Calculated properties

At the PET-OMat-S (machine-learned potential) level, orthorhombic Be8ZrTa3 (Fmmm) shows a lowest Γ-point phonon frequency excluding acoustic modes (imaginary reported as negative) of 49.42 cm⁻¹.
At the SevenNet-l3i5 (machine-learned potential) level, Cr3PtN (P-4m2) (remark: doubtful) shows a heat of formation of -0.40 eV atom⁻¹.
According to optB88-vdW, Ag4ZnCdO8 (F-43m) (remark: doubtful: the cells may be in different spin or electronic states, so their differences needn't come from the stated change) has an average DOS within approximately ±0.4 eV of the Fermi level of 0.948 states/eV per atom.
At the DFT (PBEsol) level, Mg6SnSSe6 (R3m) (remark: without LO-TO splitting) shows a highest phonon wavenumber at q = 0 (without LO–TO splitting) of 331 cm⁻¹.
According to DFT (PBEsol), tetragonal Ti5Pt4Au (P4/mmm) has a heat of formation of -0.83 eV atom⁻¹.
According to DFT (r2SCAN), tetragonal LaNi2N4 (I41/a) has an average DOS within approximately ±0.4 eV of the Fermi level of 0.902 states/eV per atom, a modulus of rigidity (Hill average) of 23.89 GPa, a polycrystalline Young's modulus (Hill) of 67.78 GPa, an elastic modulus C11 of 163.6 GPa, an elastic modulus C12 of 85.29 GPa and an elastic modulus C13 of 135.4 GPa.
According to DFT (PBEsol), monoclinic Cu2SnSeS2 (Cc) has a bulk modulus of 74 GPa.
At the DFT (PBEsol) level, Y3Si2C2 (I4/mmm) shows a ρ of 4.739 g/cm3, an average distance from each atom to its closest neighbor of 2.171 Å, a lattice parameter along the a axis of 3.540 Å, a unit-cell edge length c of 19.40 Å and an Y-site bond distance averaged over the first neighbor shell of 3.059 Å.
At the WC level, tetragonal NbSi3C2Ge2 (P-4m2) (remark: doubtful) shows an average DOS within approximately ±0.2 eV of the Fermi level of 0.327 states/eV per atom.
According to GLLB-SC, monoclinic benzene (C6H6) (P21/c) (at 1 GPa) (remark: doubtful) has a harmonic mean of the directional hole effective masses of 2.677 m_e.
At the PBEsol+SOC level, hexagonal Fe6GaSi (P-6m2) shows a magnetization M of 1.51 μ_B/atom.
According to MACE-MPA-0 (machine-learned potential), WNbV2C3 (R3m) has a heat of formation of -0.39 eV atom⁻¹.
According to PBEsol+D3(BJ), alpha-cristobalite GeO2 (P41212) (-0.8% uniaxial strain along [110]) has a me* of 0.41 m_e.
According to DFT (PBEsol), InAl3P3Sb (Pmm2) (-1% uniaxial strain along [001]) has a harmonic mean of the directional hole effective masses of 0.255 m_e, an elastic strain energy of 0.481 meV per atom and a uniaxial stress (tension positive) of -0.634 GPa.
At the r²SCAN+D4 level, orthorhombic BiSCl (Pnma) (at the lattice parameters of BiSBr) shows a me* of 0.72 m_e.
At the PET-OMat-S (machine-learned potential) level, Pd4Pt3 (Imm2) (remark: without LO-TO splitting) shows a highest phonon wavenumber at q = 0 (without LO–TO splitting) of 200 cm⁻¹.
At the PBEsol+SOC level, Mo3InO9 (P6mm) shows a magnetization M of 0.06 μ_B/atom.
At the HSE06+D3 level, tetragonal CdSn3O4 (I4mm) shows an atomic volume of 16.8 Å3/atom.
According to rev-vdW-DF2, hexagonal Hf6Bi2As (P-62m) has an average DOS within approximately ±0.2 eV of the Fermi level of 0.754 states/eV per atom.
At the MS-PBEl level, tetragonal RbCuCoTe2 (I-4m2) (at the lattice parameters of RbCuMnTe2) shows an average DOS within approximately ±0.2 eV of the Fermi level of 0.305 states/eV per atom, a DOS spin polarization near EF of -9.76 % and a highest spin moment of any atom of 2.303 Bohr magnetons.
At the DFT (PBEsol) level, orthorhombic Mn2PtAl3 (Pmmm) (udud magnetic order) shows a magnetization M of 0.00 μ_B/atom.
According to HLE16, trigonal MnNiCl6 (P-31m) (remark: doubtful) has a harmonic mean of the directional hole effective masses of 2.721 m_e.
At the AM05 level, orthorhombic CuCoSnS4 (Imma) (remark: doubtful: it includes the strain energy of another functional's geometry) shows a heat of formation of -0.37 eV atom⁻¹.
According to HSE12, NiAs-type NbS (ε_[1-100] = -1.5%, uniaxial) has a theoretical Eg of 0.00 eV.
According to DFT (r2SCAN), hexagonal Y3Pt2Ni3 (P-62m) has an average DOS within approximately ±0.2 eV of the Fermi level of 0.431 states/eV per atom.
At the WC level, rhombohedral Pb2CGe (R3m) (ε_[0001] = -0.75%, uniaxial) shows a theoretical Eg of 0.00 eV.
According to mBJ, Sn5Ge3O8 (I4mm) (on the lattice of Pb5Ge3O8) has a strong optical absorption onset E_onset at 10 μm⁻¹ of 3.010 eV, an optical reflectivity at a wavelength of 589 nm of 20.52 %, a RI at 589 nm of 2.656, an extinction coefficient κ (λ = 589 nm) of 0.008, a RI at 193 nm of 1.379 and an extinction coefficient κ (λ = 193 nm) of 1.292.
At the PET-MAD-S 1.6 (machine-learned potential) level, monoclinic Na4In4Po3Te (Cm) shows an atomic volume of 33.2 Å3/atom.
According to vdW-DF-cx, rhombohedral RbBrF2 (R-3m) (at the lattice parameters of CsBrF2) (remark: doubtful) has a harmonic mean of the directional hole effective masses of 4.180 m_e.
According to r²SCAN+D3(BJ), trigonal Al4TeSe2S (P3m1) has a harmonic mean of the directional hole effective masses of 0.320 m_e.
According to mBEEF, Sc2VAlO6 (R3) has an average DOS within approximately ±0.2 eV of the Fermi level of 0.631 states/eV per atom, a DOS spin polarization near EF of 100 % and a highest spin moment of any atom of 1.899 Bohr magnetons.
At the DFT (r2SCAN) level, Ru7Al3 (C2/m) (at 8 GPa) shows a lattice parameter along the a axis of 12.41 Å, a lattice parameter b of 4.276 Å, a unit-cell edge length c of 5.145 Å, a ρ of 9.900 g/cm3, an average distance from each atom to its closest neighbor of 2.528 Å and a d_min(Ru–first shell) of 2.508 Å.